Simulation summary

Ca4N2ClI in R-3m, under biaxial strain of +2.4% in the (11-20) plane by HSE06 => mean atomic volume 21.7 A^3/atom
Zr3C (zirconium carbide) in Immm by MACE-MPA-0 (machine-learned potential) => mean atomic volume 19.0 A^3/atom